## rhombohedral ScHI2 [R3m], shear strain of +3% between the [1-100] and [0001] directions
rVV10 results
remark: doubtful
CBM effective mass: 1.07 m0

## monoclinic Mo5Re [C2/m]
MACE-MPA-0 (machine-learned potential) results
GH: 111.2 GPa
E_Hill: 297.9 GPa
Poisson's ratio (Voigt–Reuss–Hill average): 0.340
polycrystalline longitudinal sound velocity: 6.215 km/s
vt (polycrystal): 3.059 km/s
Debye temperature from elastic wave velocities: 410.0 K

## Ti4CrAlN2 [P-6m2]
vdW-DF-C09 results
density of electronic states g(E) within roughly 0.2 eV on either side of the Fermi level: 0.674 states/eV per atom
spin polarisation in the vicinity of the Fermi level: -3.76 %
largest on-site spin moment: 2.321 Bohr magnetons

## trigonal In5AlP5Sb [P3m1], +2% uniaxial strain parallel to [1-100]
vdW-DF2 results
V/N: 29.3 Å³ per atom

## rhombohedral CS14 [R-3m], pressurized to 1 GPa
r2SCAN+D3(BJ) results
hole eff. mass (directional harmonic avg.): 2.468 m0

## tetragonal PrAgAl3 [I4mm], -0.75% (100) biaxial strain
BEEF-vdW results
density of electronic states g(E) within roughly 0.2 eV on either side of the Fermi level: 1.073 states/eV per atom
spin polarisation in the vicinity of the Fermi level: 68.17 %
largest on-site spin moment: 2.090 Bohr magnetons

## rhombohedral ordered BaS0.25Se0.75 [R-3m]
DFT (PBEsol) results
c13: 31.10 GPa
c33: 63.07 GPa
c44: 32.47 GPa
Poisson's ratio (Voigt–Reuss–Hill average): 0.263
polycrystalline longitudinal sound velocity: 3.837 km/s
vt (polycrystal): 2.175 km/s

## orthorhombic Ag2AsOF5 [Imm2]
AM05 results
formation energy from the elements: -1.32 eV atom⁻¹

## Bi3SbSeTe5 [R3m], +3% biaxial strain in the (0001) plane
rev-vdW-DF2 results
V/N: 34.0 Å³ per atom

## tetragonal KHCl2 [I4/mcm]
hybrid DFT (HSE06) results
remark: doubtful: it includes the strain energy of another functional's geometry
structural energy difference relative to the P21/m form: -14.01 meV/atom

## LaY5Bi6 [C2/m], -1.6% uniaxial strain along [100]
WC results
calculated VBM–CBM gap: 0.00 eV

## tetragonal CuBSeS [P-4]
DFT (PBEsol) results
formation energy from the elements: -0.27 eV atom⁻¹